compound & space group & functional & formation energy [eV per atom] \\
\hline
TaAgPtPd & No. 119 & DFT-LDA & -0.29 \\
Pb4HgSe2Te3 & R3m & r²SCAN & -0.45 \\
Cs$_{2}$HfF$_{6}$ & No. 225 & HSE & -3.60 \\
Ba3Lu4O9 & R3 & PBEsol+D3(BJ) & -3.49 \\
Na$_{3}$HF$_{2}$ & No. 164 & r²SCAN & -2.06 \\
Ag$_{2}$HfAs$_{2}$ & No. 164 & PET-OMat-S (machine-learned potential) & -0.28 \\
VMo$_{5}$ & No. 65 & RPA@r²SCAN & -0.09 \\
Cs$_{3}$K$_{2}$AgSb$_{2}$ & No. 166 & rVV10 & -0.48 \\